crystal; symmetry; system; method; remark; dissociative adsorption barrier of gas-phase CO (RPBE) [eV]; RPBE activation energy for CO* dissociation [eV]; E_TS for CO dissociation in RPBE [eV]; RPBE energy of CO fragments coadsorbed on neighboring sites [eV]
WGe2; I4/mmm; (001) surface; RPBE; on (001), C next to Ge and W, O to Ge; 0.86; 1.36; 0.86; 0.28